- beta-TaON (P21/c), W on Ta's site: HSE transition level ε(+/0) measured from the VBM 2.38 eV, transition level ε(+/0) measured down from the CBM 0.77 eV, transition level ε(0/−) measured from the VBM 2.79 eV, transition level ε(0/−) measured down from the CBM 0.36 eV
- m-hafnium(IV) oxide, Al-Al pair (Al_Hf–Al_Hf): HSE (remark: the host may rearrange around Al_Hf–Al_Hf(+2); a lower state of Al_Hf–Al_Hf(+2) may be missing) transition level ε(2+/0) measured from the VBM 0.62 eV, transition level ε(2+/0) measured down from the CBM 5.07 eV
- lithium calcium germanate (#121), La substitutional on Ca: DD-RSH-CAM transition level ε(+/−) measured from the VBM 6.84 eV, transition level ε(+/−) measured down from the CBM 1.35 eV
- wurtzite cadmium monosulfide (#186), Ag substitutional on Cd: r2SCAN+rVV10 with HSE06 band edges (remark: further charges may be stable) transition level ε(0/−) measured from the VBM 0.91 eV, transition level ε(0/−) measured down from the CBM 1.32 eV; vs measured: CdS (P63mc): defect level above the valence band 260 meV, or 0.26 eV (for Ag, acceptor)